DFT results

Compound; Symmetry; Method; Result
ordered Mg0.2Zn0.8S0.8Se0.2; R3m, No. 160; PET-MAD-S 1.6+D3(BJ) (machine-learned potential); wavenumber of the lowest-lying optical phonon at the Brillouin zone centre (negative if imaginary) 41.02 cm-1
ordered Zr0.5Ti0.5Si; Pmn21, No. 31; GGA-PBE; wavenumber of the lowest-lying optical phonon at the Brillouin zone centre (negative if imaginary) 155.3 cm-1
Be2 C1 Ca1 S1; P3m1, No. 156; GGA-PBE; "wavenumber of the lowest-lying optical phonon at the Brillouin zone centre (negative if imaginary) 174.6 cm-1; average high-frequency dielectric constant 7.292"
Co1 Ni1 Pd2; Pmm2, No. 25; EAM (force field); wavenumber of the lowest-lying optical phonon at the Brillouin zone centre (negative if imaginary) 107.0 cm-1
TaWMo2; Cmm2; SevenNet-0 (machine-learned potential); wavenumber of the lowest-lying optical phonon at the Brillouin zone centre (negative if imaginary) 50.64 cm-1
ordered Sn0.5Ge0.5S2; P2/m, No. 10; PET-MAD-S 1.6+D3(BJ) (machine-learned potential); wavenumber of the lowest-lying optical phonon at the Brillouin zone centre (negative if imaginary) 89.50 cm-1
Ag2 Al5; R-3m, No. 166; SevenNet-0 (machine-learned potential); wavenumber of the lowest-lying optical phonon at the Brillouin zone centre (negative if imaginary) 43.13 cm-1
C1 Hf1 N2 Ti2; Imm2, No. 44; PET-MAD-S 1.6 (machine-learned potential); wavenumber of the lowest-lying optical phonon at the Brillouin zone centre (negative if imaginary) 165.5 cm-1
C2 Hf3 N1; C2/m, No. 12; PET-MAD-S 1.6 (machine-learned potential); wavenumber of the lowest-lying optical phonon at the Brillouin zone centre (negative if imaginary) 105.8 cm-1
Au1 Li2 P1; P63/mmc, No. 194; GGA-PBE; wavenumber of the lowest-lying optical phonon at the Brillouin zone centre (negative if imaginary) 30.85 cm-1
C5 Si1 Ta6; C2/m, No. 12; GGA-PBE; wavenumber of the lowest-lying optical phonon at the Brillouin zone centre (negative if imaginary) 63.80 cm-1
O4 Ti1 V1; P-421m, No. 113; GGA-PBEsol; wavenumber of the lowest-lying optical phonon at the Brillouin zone centre (negative if imaginary) 65.81 cm-1
C1 N5 Ti6; Cmmm, No. 65; GGA-PBE; wavenumber of the lowest-lying optical phonon at the Brillouin zone centre (negative if imaginary) 223.4 cm-1
ordered Hf0.5Zr0.5Si; Pmc21, No. 26; PET-OMat-S (machine-learned potential); wavenumber of the lowest-lying optical phonon at the Brillouin zone centre (negative if imaginary) 113.5 cm-1
AlB3P2As2; R3m; PET-OMAD-S (machine-learned potential); wavenumber of the lowest-lying optical phonon at the Brillouin zone centre (negative if imaginary) 87.16 cm-1
ordered Ta0.5Nb0.5N; P-6m2, No. 187; GGA-PBEsol; wavenumber of the lowest-lying optical phonon at the Brillouin zone centre (negative if imaginary) 149.8 cm-1
Pb5S2Se3; C2/m; GGA-PBE; wavenumber of the lowest-lying optical phonon at the Brillouin zone centre (negative if imaginary) 20.52 cm-1
Ga4 Mo2 Sc1; I4/mmm, No. 139; GGA-PBEsol; wavenumber of the lowest-lying optical phonon at the Brillouin zone centre (negative if imaginary) 92.95 cm-1
Co1 Cu1; P63/mmc, No. 194; GGA-PBEsol; wavenumber of the lowest-lying optical phonon at the Brillouin zone centre (negative if imaginary) 91.87 cm-1
Ir1 O4 Sn1; I41md, No. 109; MACE-MPA-0 (machine-learned potential); wavenumber of the lowest-lying optical phonon at the Brillouin zone centre (negative if imaginary) 100.2 cm-1
N1 Ti2; R-3m, No. 166; PET-MAD-S 1.6 (machine-learned potential); wavenumber of the lowest-lying optical phonon at the Brillouin zone centre (negative if imaginary) 234.5 cm-1
Cd1 La2 O6 Sn1; P21/c, No. 14; MACE-MPA-0+D3(BJ) (machine-learned potential); wavenumber of the lowest-lying optical phonon at the Brillouin zone centre (negative if imaginary) 61.23 cm-1
ordered LiMg0.5Zn0.5Ag2; R-3m, No. 166; GGA-PBE; wavenumber of the lowest-lying optical phonon at the Brillouin zone centre (negative if imaginary) 52.83 cm-1
ordered Mg0.5Zn0.5Cl2; P2/m, No. 10; PET-MAD-S 1.6+D3(BJ) (machine-learned potential); wavenumber of the lowest-lying optical phonon at the Brillouin zone centre (negative if imaginary) 96.08 cm-1
NbCrC; P4/nmm; SevenNet-l3i5 (machine-learned potential); wavenumber of the lowest-lying optical phonon at the Brillouin zone centre (negative if imaginary) -131.3 cm-1
Fe4 Ni1; C2/m, No. 12; PET-OMat-S (machine-learned potential); wavenumber of the lowest-lying optical phonon at the Brillouin zone centre (negative if imaginary) 122.2 cm-1
Co4Pd; Immm; EAM (force field); wavenumber of the lowest-lying optical phonon at the Brillouin zone centre (negative if imaginary) 92.67 cm-1
ordered LiTa0.5Nb0.5O3; R-3, No. 148; SevenNet-l3i5+D3(BJ) (machine-learned potential); wavenumber of the lowest-lying optical phonon at the Brillouin zone centre (negative if imaginary) -81.18 cm-1
AlInCO; P3m1; GGA-PBEsol; wavenumber of the lowest-lying optical phonon at the Brillouin zone centre (negative if imaginary) 123.2 cm-1
Cr2 Te3; R-3, No. 148; GGA-PBEsol; wavenumber of the lowest-lying optical phonon at the Brillouin zone centre (negative if imaginary) 83.11 cm-1
TaNbP2; Cm; GGA-PBE; wavenumber of the lowest-lying optical phonon at the Brillouin zone centre (negative if imaginary) 131.0 cm-1
C1 In2 O1; P3m1, No. 156; GGA-PBE; wavenumber of the lowest-lying optical phonon at the Brillouin zone centre (negative if imaginary) 75.64 cm-1